a-HfO2 (6.7 OH/nm²), Se atom (bonded to 2 H, and to Hf of the surface) of intact adsorbed H2Se, surface concentration Γ = 0.84 nm⁻² by PBEsol ΔSCF on r2SCAN+rVV10 geometries (remark: not checked against measurements; one small patch, and a learned potential made the glass) => XPS chemical shift of Se 3d5/2 vs. Se bonded to 2 H in H2Se(g) -1.59 eV
clean W(110), Se atom (bonded to 4 W of the surface) of reacted H2Se (split into Se (on W) and 2 × H (on W)), surface concentration Γ = 0.88 nm⁻² by RPBE ΔSCF on r2SCAN+rVV10 geometries (remark: not checked against measurements; other products may be lower) => shift in Se 3d5/2 core ionisation energy (binding energy plus adsorbate-free surface work function) relative to selenium attached to 2 H in H2Se gas -3.30 eV